Simulation summary

When the (Vac_O + C_Si) complex in α-quartz SiO2 (charge -1, spin 1/2, about C1 symmetry, nucleus: O with 2 Si at 1.62 to 1.65 Å, 3.08 Å from the atom with the most spin) is calculated with DD-PBE0 on HSE06 geometries, the ¹⁷O Fermi contact term is -6.69 MHz, the axial component of the ¹⁷O hyperfine tensor, (A∥ − A_iso)/2 is -0.91 MHz, the nuclear quadrupole coupling constant of ¹⁷O is -6.43 MHz and the N↑ − N↓ in the atom's Voronoi cell is 0.008 electrons. We ran HSE06 on Al on Hf's site in monoclinic HfO2 [P21/c] (charge 0, spin 1/2, about C1 symmetry, nucleus: O with 1 Al at 2.10 Å and 2 Hf at 2.29 Å, with the most spin) (remark: a lower, rearranged state exists) and found that its ¹⁷O Fermi contact term is -50.0 MHz, its axial component of the ¹⁷O hyperfine tensor, (A∥ − A_iso)/2 is -128 MHz, its nuclear quadrupole coupling constant of ¹⁷O is -14.4 MHz, its η_EFG is 0.25, its N↑ − N↓ in the atom's Voronoi cell is 0.876 electrons and its spin-up minus spin-down s occupation in the atom's PAW sphere is 0.013 electrons. We ran HSE06 on the In_Al defect in corundum (Al2O3) (charge -1, spin 1/2, about C3 symmetry, nucleus: O with 4 Al at 1.80 to 2.03 Å, 4.23 Å from the atom with the most spin, mean of 3 alike) (remark: this charge is never the stable one) and found that its ¹⁷O Fermi contact term is -10.3 MHz, its axial component of the ¹⁷O hyperfine tensor, (A∥ − A_iso)/2 is -0.66 MHz, its N↑ − N↓ in the atom's Voronoi cell is 0.005 electrons, its spin-up minus spin-down s occupation in the atom's PAW sphere is 0.001 electrons and its site-projected net spin of p character (PAW sphere) is 0.002 electrons.